Simulation summary

| formula | symmetry | method | remark | result |
|---|---|---|---|---|
| Sc5Pd4Ag intermetallic | P4/mmm | r²SCAN | - | elastic modulus c11 160 GPa; elastic modulus c12 90.6 GPa; elastic modulus c13 94.2 GPa; elastic modulus c33 145 GPa; elastic modulus c44 42.4 GPa; elastic modulus c66 43.0 GPa |
| CaCuGe2O6 | C2/c | r²SCAN | elastically unstable | elastic modulus c11 179 GPa; elastic modulus c12 70.0 GPa; elastic modulus c13 75.5 GPa; elastic modulus c22 113 GPa; elastic modulus c23 64.0 GPa; elastic modulus c33 213 GPa |
| SrNi3(CO3)4 | R32 | r2SCAN+U | - | elastic modulus c11 231 GPa; elastic modulus c12 126 GPa; elastic modulus c13 80.6 GPa; elastic modulus c33 136 GPa; elastic modulus c44 39.3 GPa; elastic modulus c14 22.5 GPa |
| TaV3Se8 | P-6m2 | r2SCAN+rVV10 | - | elastic modulus c11 149 GPa; elastic modulus c12 47.5 GPa; elastic modulus c13 12.3 GPa; elastic modulus c33 40.3 GPa; elastic modulus c44 11.0 GPa |